LiPtCdGa (F-43m) was studied in DFT-PBEsol (remark: without LO-TO splitting), where its top optical phonon equals 344 cm⁻¹.
Within MACE-MPA-0 (machine-learned potential), CoFe$_2$Ni$_2$ (R$\bar{3}$m) (under biaxial strain of -1.5% in the (0001) plane) is found to have an energy relative to the unstrained cell of 6.225 meV/atom and a mean in-plane stress, positive in tension of -6.050 GPa.
Within MACE-MPA-0 (machine-learned potential), Si$_2$TaTi (Immm) (under biaxial strain of +3% in the (010) plane) is found to have a volume of 15.3 Å³ per atom.
SSeZn$_2$ (Pmn2$_1$) ((010)-plane biaxial strain: +1.6%, cell clamped out of plane) was studied in HSE06@PBE, where its calculated band gap equals 2.50 eV.
Within DFT (LDA), ScCu2InO4 (C2/m) (-1% biaxial strain in the (001) plane) is found to have a mean electron mass of 0.51 electron masses.
Tl2InSbS4 (P-42c) was studied in DFT-PBE, where its hole mass (harmonic mean over directions) equals 0.634 m_e and its energy relative to the I-42m order equals -0.068 meV/atom.
GeSi (C2/m) (under biaxial strain of -1.5% in the (100) plane) was studied in GLLB-SC, where its calculated smallest direct gap equals 1.115 eV.
Within PW91, α-GaLiO$_2$ (-1.5% axial strain along [0001] at fixed cross-section) is found to have an energy relative to the unstrained cell of 1.388 meV/atom and a uniaxial stress, positive in tension of -3.194 GPa.